low-density non-crystalline InGaZnO4 (mass density 5.53 g/cm³), Zn atom (bonded to 4 O at 1.94 to 2.07 Å), melt-quench model no. 6, without defects by r2SCAN (remark: such values missed their lab check; a learned potential made the glass) -> QCC C_Q for Zn-67 -21.9 MHz, EFG tensor asymmetry 0.64